DFT results

DD-r2SCAN predicts that Zr on Ga's site next to interstitial O in β-Ga2O3 [C2/m] (in its lowest form at each charge) (remark: not checked against measurements) has an algebraically smallest eigenvalue of P_ij, the elastic dipole tensor, in the -1 charge state with E_F at the valence-band edge (positive if the crystal expands) of 18.7 eV, a middle principal elastic dipole moment at charge -1, Fermi level at VBM (sign convention: positive expands the crystal) of 24.8 eV and a maximum eigenvalue of the elastic dipole tensor P_ij for q = -1 and E_F = E_VBM (positive = expansive) of 26.4 eV.
HSE06 predicts that the sulfur–fluorine complex (S(O)–F(i)) in α-quartz silica (in its lowest form at each charge) (remark: the supercell may bias an open shell's anisotropy; not checked against measurements) has an algebraically smallest eigenvalue of P_ij, the elastic dipole tensor, in the 0 charge state (positive if the crystal expands) of 2.1 eV, a median of the three elastic dipole tensor eigenvalues for the defect with charge 0 (positive when the crystal tends to expand) of 6.7 eV and a largest principal value of the elastic dipole tensor in charge state 0 (positive for lattice expansion) of 15.0 eV.
HSE06 gives the scandium–silicon complex (ScSi–SiC) in 4H-silicon carbide (in its lowest form at each charge) (remark: not checked against measurements) an algebraically smallest eigenvalue of P_ij, the elastic dipole tensor, in the +3 charge state with E_F at the valence-band edge (positive if the crystal expands) of 3.4 eV, a middle principal elastic dipole moment at charge +3, Fermi level at VBM (sign convention: positive expands the crystal) of 18.5 eV and a maximum eigenvalue of the elastic dipole tensor P_ij for q = +3 and E_F = E_VBM (positive = expansive) of 24.2 eV.
HSE06 gives the calcium–fluorine complex (Ca(Ga)–F(i)) in gallium nitride (in its lowest form at each charge) (remark: not checked against measurements) an algebraically smallest eigenvalue of P_ij, the elastic dipole tensor, in the -1 charge state with E_F at the valence-band edge (positive if the crystal expands) of 20.0 eV, a middle principal elastic dipole moment at charge -1, Fermi level at VBM (sign convention: positive expands the crystal) of 22.8 eV and a maximum eigenvalue of the elastic dipole tensor P_ij for q = -1 and E_F = E_VBM (positive = expansive) of 24.1 eV.
DD-r2SCAN gives the gallium–yttrium complex (GaAl–YAl) in alpha-aluminum oxide (in its lowest form at each charge) (remark: not checked against measurements) an algebraically smallest eigenvalue of P_ij, the elastic dipole tensor, in the 0 charge state (positive if the crystal expands) of 18.9 eV, a median of the three elastic dipole tensor eigenvalues for the defect with charge 0 (positive when the crystal tends to expand) of 32.1 eV and a largest principal value of the elastic dipole tensor in charge state 0 (positive for lattice expansion) of 32.1 eV.
HSE06 predicts that the scandium–tantalum complex (ScHf–TaHf) in ordered Hf0.5Zr0.5O2 [Pc, No. 7] (an ordered alloy, in its lowest form at each charge) (remark: the supercell may bias an open shell's anisotropy; not checked against measurements) has an algebraically smallest eigenvalue of P_ij, the elastic dipole tensor, in the -1 charge state with E_F at the valence-band edge (positive if the crystal expands) of -3.9 eV, a middle principal elastic dipole moment at charge -1, Fermi level at VBM (sign convention: positive expands the crystal) of 0.0 eV and a maximum eigenvalue of the elastic dipole tensor P_ij for q = -1 and E_F = E_VBM (positive = expansive) of 1.1 eV.
r2SCAN predicts that the germanium–yttrium complex (GeLa–YLa) in hexagonal lanthana (in its lowest form at each charge) (remark: not checked against measurements) has an algebraically smallest eigenvalue of P_ij, the elastic dipole tensor, in the +1 charge state with E_F at the valence-band edge (positive if the crystal expands) of -17.0 eV, a middle principal elastic dipole moment at charge +1, Fermi level at VBM (sign convention: positive expands the crystal) of -14.6 eV and a maximum eigenvalue of the elastic dipole tensor P_ij for q = +1 and E_F = E_VBM (positive = expansive) of 2.8 eV.
r2SCAN predicts that the sulfur–hydrogen complex (S(C)–H(i)) in cubic diamond (carbon) (in its lowest form at each charge) has an algebraically smallest eigenvalue of P_ij, the elastic dipole tensor, in the +1 charge state with E_F at the valence-band edge (positive if the crystal expands) of 19.8 eV, a middle principal elastic dipole moment at charge +1, Fermi level at VBM (sign convention: positive expands the crystal) of 33.3 eV and a maximum eigenvalue of the elastic dipole tensor P_ij for q = +1 and E_F = E_VBM (positive = expansive) of 33.3 eV.
HSE06 gives interstitial K in cubic Y2O3 [Ia-3] (in the lowest form on its migration path) (remark: not checked against measurements) an algebraically smallest eigenvalue of P_ij, the elastic dipole tensor, in the +1 charge state with E_F at the valence-band edge (positive if the crystal expands) of 12.4 eV, a middle principal elastic dipole moment at charge +1, Fermi level at VBM (sign convention: positive expands the crystal) of 13.3 eV and a maximum eigenvalue of the elastic dipole tensor P_ij for q = +1 and E_F = E_VBM (positive = expansive) of 13.3 eV.
r2SCAN predicts that the scandium–copper complex (Sc(Hf)–Cu(i)) in monoclinic hafnia (in its lowest form at each charge) (remark: the supercell may bias an open shell's anisotropy; not checked against measurements) has an algebraically smallest eigenvalue of P_ij, the elastic dipole tensor, in the +1 charge state with E_F at the valence-band edge (positive if the crystal expands) of 1.0 eV, a middle principal elastic dipole moment at charge +1, Fermi level at VBM (sign convention: positive expands the crystal) of 6.8 eV and a maximum eigenvalue of the elastic dipole tensor P_ij for q = +1 and E_F = E_VBM (positive = expansive) of 11.6 eV.
r2SCAN predicts that an interstitial manganese atom (Mn(i)) in gallium arsenide (in the lowest form on its migration path) (remark: a rival form or path lies close; this method missed its lab check) has an algebraically smallest eigenvalue of P_ij, the elastic dipole tensor, in the +1 charge state with E_F at the valence-band edge (positive if the crystal expands) of 4.9 eV, a middle principal elastic dipole moment at charge +1, Fermi level at VBM (sign convention: positive expands the crystal) of 7.4 eV and a maximum eigenvalue of the elastic dipole tensor P_ij for q = +1 and E_F = E_VBM (positive = expansive) of 10.3 eV.
HSE06 gives the nitrogen–strontium complex (NO–SrZr) in monoclinic zirconium dioxide [P2_1/c, No. 14] (in its lowest form at each charge) (remark: not checked against measurements) an algebraically smallest eigenvalue of P_ij, the elastic dipole tensor, in the +3 charge state with E_F at the valence-band edge (positive if the crystal expands) of 12.1 eV, a middle principal elastic dipole moment at charge +3, Fermi level at VBM (sign convention: positive expands the crystal) of 21.6 eV and a maximum eigenvalue of the elastic dipole tensor P_ij for q = +3 and E_F = E_VBM (positive = expansive) of 24.5 eV.
DD-r2SCAN gives the calcium–zirconium complex (CaAl–ZrAl) in aluminum nitride (in its lowest form at each charge) (remark: not checked against measurements) an algebraically smallest eigenvalue of P_ij, the elastic dipole tensor, in the +1 charge state with E_F at the valence-band edge (positive if the crystal expands) of 25.3 eV, a middle principal elastic dipole moment at charge +1, Fermi level at VBM (sign convention: positive expands the crystal) of 27.5 eV and a maximum eigenvalue of the elastic dipole tensor P_ij for q = +1 and E_F = E_VBM (positive = expansive) of 30.6 eV.
DD-r2SCAN predicts that Ca on La's site next to Ca on La's site in rhombohedral LaAlO3 [R-3c] (in its lowest form at each charge) (remark: rough, as the host's stress is far from linear; not checked against measurements) has an algebraically smallest eigenvalue of P_ij, the elastic dipole tensor, in the 0 charge state (positive if the crystal expands) of -8.7 eV, a median of the three elastic dipole tensor eigenvalues for the defect with charge 0 (positive when the crystal tends to expand) of 2.2 eV and a largest principal value of the elastic dipole tensor in charge state 0 (positive for lattice expansion) of 3.3 eV.
HSE06 gives the niobium–zinc complex (NbSn–ZnSn) in rutile tin dioxide (in its lowest form at each charge) (remark: not checked against measurements) an algebraically smallest eigenvalue of P_ij, the elastic dipole tensor, in the -1 charge state with E_F at the valence-band edge (positive if the crystal expands) of -2.4 eV, a middle principal elastic dipole moment at charge -1, Fermi level at VBM (sign convention: positive expands the crystal) of -1.6 eV and a maximum eigenvalue of the elastic dipole tensor P_ij for q = -1 and E_F = E_VBM (positive = expansive) of 2.4 eV.
r2SCAN gives the phosphorus–silicon complex (PSi–SiHf) in tetragonal hafnium silicate [I4_1/amd, No. 141] (in its lowest form at each charge) (remark: the supercell may bias an open shell's anisotropy; not checked against measurements) an algebraically smallest eigenvalue of P_ij, the elastic dipole tensor, in the 0 charge state (positive if the crystal expands) of -7.6 eV, a median of the three elastic dipole tensor eigenvalues for the defect with charge 0 (positive when the crystal tends to expand) of -2.5 eV and a largest principal value of the elastic dipole tensor in charge state 0 (positive for lattice expansion) of 4.4 eV.
DD-r2SCAN gives the nitrogen–nitrogen complex (NO–NO) in α-quartz germania [P3_121, No. 152] (in its lowest form at each charge) (remark: the supercell may bias an open shell's anisotropy; not checked against measurements) an algebraically smallest eigenvalue of P_ij, the elastic dipole tensor, in the +1 charge state with E_F at the valence-band edge (positive if the crystal expands) of -13.8 eV, a middle principal elastic dipole moment at charge +1, Fermi level at VBM (sign convention: positive expands the crystal) of -4.4 eV and a maximum eigenvalue of the elastic dipole tensor P_ij for q = +1 and E_F = E_VBM (positive = expansive) of 3.0 eV.